DFT results

At the r2SCAN level, δ-Ni5Ga3 shows a shear modulus of 75.0 GPa, a Young's modulus of 199 GPa, a Poisson ratio of 0.32, a density of 9.08 g/cm³, a hydrostatic bulk modulus of 188 GPa and a universal anisotropy index of 0.87.

According to r2SCAN, La2Co2Rh3B4 in Fmmm has a shear modulus of 95.3 GPa, a Young's modulus of 244 GPa, a Poisson ratio of 0.28, a density of 8.50 g/cm³, a hydrostatic bulk modulus of 184 GPa and a universal anisotropy index of 0.06.

At the r2SCAN level, Sr2Ca(PO4)2 in R-3m shows a shear modulus of 50.9 GPa, a Young's modulus of 131 GPa, a Poisson ratio of 0.28, a density of 4.18 g/cm³, a hydrostatic bulk modulus of 101 GPa and a universal anisotropy index of 0.26.

At the r2SCAN+rVV10 level, C4H16Ga2MnN4S4 in C2/c shows a shear modulus of 11.9 GPa, a Young's modulus of 30.5 GPa, a Poisson ratio of 0.28, a density of 2.26 g/cm³, a hydrostatic bulk modulus of 22.3 GPa and a universal anisotropy index of 0.70.

According to r2SCAN, TiRhCuGa in F-43m has a shear modulus of 42.6 GPa, a Young's modulus of 118 GPa, a Poisson ratio of 0.39, a density of 8.55 g/cm³, a hydrostatic bulk modulus of 180 GPa and a universal anisotropy index of 4.2.

At the r2SCAN level, La2ScSnC in P4/mmm shows a shear modulus of 47.5 GPa, a Young's modulus of 118 GPa, a Poisson ratio of 0.24, a density of 5.92 g/cm³, a hydrostatic bulk modulus of 74.2 GPa and a universal anisotropy index of 0.52.

At the r2SCAN level, Sr3Rh7B2 in R-3m shows a shear modulus of 50.2 GPa, a Young's modulus of 133 GPa, a Poisson ratio of 0.33, a density of 8.42 g/cm³, a hydrostatic bulk modulus of 127 GPa and a universal anisotropy index of 0.56.

According to r2SCAN, PtVO4 in I4_1md has a shear modulus of 106 GPa, a Young's modulus of 280 GPa, a Poisson ratio of 0.32, a density of 8.30 g/cm³, a hydrostatic bulk modulus of 258 GPa and a universal anisotropy index of 2.3.